{"formula": "polar orthorhombic (Pca21) ZrO2", "case": "clamped to the polar phase's (101) plane at -3% biaxial strain, in its own lowest orientation", "xc": "LDA", "remark": "not checked against measurements", "total energy relative to the ferroelectric orthorhombic (Pca2_1) film [meV per formula unit]": 0.0}